Calculated properties

Calculations on a N dopant on an O site (N_O) (next to 1 Al, 1 Ga and 2 Sc) in Sc2GaAlO6 in #8 (1 out of 24) with r2SCAN yield a calculated widest gap near the Fermi level of 1.892 eV and a calculated gap between filled and empty levels of 1.207 eV.
When Ag (Fm-3m) is measured, a = 4.09 Å (fcc, in calcined multiphase oxide composite powder, XRD Rietveld refinement) and the density is 10.5 g/cm³ (cubic close-packed). Calculations on Ag with PBEsol yield a lattice constant a of 4.055 Å, a density of 10.74 g/cm³, a mean distance to the nearest neighbour of 2.867 Å and a shortest distance between two atoms of 2.867 Å.
When TaN (hexagonal) is measured, the formation enthalpy is -251 kJ/mol, or -1.3 eV/atom (298 K). Calculations on WC-type TaN with PET-OMat-S (machine-learned potential) yield a formation energy of -1.20 eV/atom.
Calculations on PtNiZn2(110) surface in #47 (10.7 Å thick film) with PET-OMat-S (machine-learned potential) yield a surface energy of 1.28 J/m2.